Calculated properties

When Ga3P2As (C222) is calculated with PBEsol, the lowest optical phonon at the zone centre (negative if imaginary) is 81.03 cm⁻¹, the mean lattice thermal conductivity at 300 K is 35.41 W/(m K) and the mean lattice thermal conductivity at 300 K with a single isotope of each element is 36.30 W/(m K).
We ran rVV10 on CaThBr6 (C2/m) and found that its formation energy is -2.13 eV per atom.
When Sr2Zn3HgAl4 (Amm2) is calculated with HSE06, the calculated band gap is 0.00 eV.
When MgTiIrGa (F-43m) is calculated with PBEsol (remark: doubtful), the static dielectric constant is 37.2.
We ran HSE06 on Sn2Rb2PSb (P3m1) and found that its volume is 35.2 Å³ per atom.
We ran MACE-MPA-0 (machine-learned potential) on CaCuO2 (P4/mmm) and found that its volume is 12.1 Å³ per atom.
When SnGe2SiO8 (Immm) is calculated with SevenNet-l3i5 (machine-learned potential), the bulk modulus is 196 GPa.
When Zn2SnCdTe4 (C2/m) is calculated with r²SCAN+SOC, the calculated band gap is 0.00 eV.
We ran r²SCAN+rVV10 on CoAg5 (Cmmm) (remark: not the ground state) and found that its formation energy is 0.18 eV per atom.
We ran WC on Ca2NaRbP2 (P4mm) and found that its calculated smallest direct gap is 1.183 eV.
We ran PET-OMat-S (machine-learned potential) on Au4Rh3Ru (C222) and found that its volume is 15.9 Å³ per atom.
We ran Stillinger-Weber (force field) on ordered Hg0.75Zn0.25Te (Amm2) and found that its volume is 32.3 Å³ per atom.
When CsIrTe2 (R-3m) (+1.5% uniaxial strain along [0001]) is calculated with r²SCAN+D3(BJ)-ATM (remark: doubtful), the mean electronic relative permittivity is 10.76 and the long-wavelength refractive index (mean over directions) is 3.280.
We ran rSCAN on VTaB4 (P6/mmm) (1 + 1 superlattice) and found that its volume is 8.5 Å³ per atom.
We ran rev-vdW-DF2 on Ca3InN (Pm-3m) and found that its formation energy is -0.76 eV per atom.
We ran WC on SrBaCsFrF6 (F-43m) (remark: doubtful: it includes the strain energy of another functional's geometry) and found that its energy of mixing from Fr2BaSrF6 and Cs2BaSrF6 in the Fm-3m structure is 0.021 meV/atom.
When ordered Si0.5Ge0.125Sn0.375 (Pmm2) (+1.6% biaxial strain in the (010) plane) is calculated with PBEsol, the calculated band gap is 0.00 eV.
We ran r2SCAN on Ca3GeO5 (P-43m) (remark: without LO-TO splitting) and found that its highest zone-center phonon is 789 cm⁻¹.
When InAg2Hf (Fm-3m) is calculated with PBEsol (remark: doubtful: two programs disagree under PBEsol), the phonon-limited resistivity at 300 K is 18.0 μΩ cm.
We ran r²SCAN0 on Li3N (Pm-3m) (+3% uniaxial strain along [001]) and found that its calculated smallest direct gap is 3.410 eV.
When AuMoZr2 (Fm-3m) (+1% biaxial strain in the (001) plane) is calculated with HSE06, the lowest optical phonon at the zone centre (negative if imaginary) is 123.5 cm⁻¹.
When BiSc2LiO6 (R3) is calculated with BEEF-vdW, the volume is 12.6 Å³ per atom.
We ran MS0 on SrSiN2 (I-42d) and found that its hole mass (harmonic mean over directions) is 1.263 m_e.
When Ga3InP2As2 (P3m1) is calculated with HSE06, the calculated band gap is 0.93 eV.